DFT results

Within v2-sregTM, In2 Rh2 Sn1 in P-3m1 is found to have a density of states within about 0.2 eV of the Fermi level of 0.433 states/eV per atom.